SrMgInZn in #160, lattice fixed to that of SrMgAgZn
functional: AM05
average DOS within approximately ±0.2 eV of the Fermi level: 0.608 states/eV per atom
mean carrier speed at the Fermi energy: 4.925 10⁵ m/s

Ni3Sn4 in C2/m
functional: TPSS
average DOS within approximately ±0.2 eV of the Fermi level: 0.412 states/eV per atom